Calculated properties

According to HSE06, a regular silicon-silicon bond near the interface of SiO2 with (001) silicon (structural model 2) (0.7 Å into the Si from interface 1, at a site bonded to 1 O + 3 Si) (remark: one site in one model; shallow levels aren't counted) has a thermodynamically stable charge state across the entire band gap of Si of 0.00 e. According to HSE06-D3(BJ)//r²SCAN+rVV10, the reaction MoO2Cl2 → MoOCl2(H)* + O* (in which the surface's Si-Si bond parts, with what it took from the surface in brackets) on 2×1 reconstruction of Si(100) with one OH and one H coadsorbed on each dimer and OH at the same end of every dimer in a row (1.18 nm² cell) (remark: r2SCAN+rVV10 missed its lab check on barriers) has an energy barrier with respect to the adsorbed state of 1.13 eV and a TS energy relative to separated reactants of 0.08 eV. According to rev-vdW-DF2, a single carbon solute atom on a substitutional site 1.8 Å below the (100) surface of iridium (C relaxes off the site) (remark: the real surface reconstructs, unlike this one) has a z(C) − z(top atoms of clean surface) of 0.36 Å, a distance of C from the ideal lattice position of 2.19 Å, a minimum C–Ir interatomic distance of 1.99 Å, a Bader charge on C of -0.53 e and a maximum atomic displacement d_max in the host of 0.04 Å. According to RPBE + transition-state theory with r²SCAN vibrations, an adsorbed Al atom on P21/m AuAl(001) with Al termination (ideal cut, lowest-energy termination, cell with β = 92°) (remark: the same calculation in r2SCAN missed its lab check on pure metals' adatoms; its lowest form is Al on Au's site plus Au adatom; this ideal face wouldn't be stable in equilibrium) has a log10 of the defect diffusion coefficient along [010] in cm²/s at 300 °C of -5.5.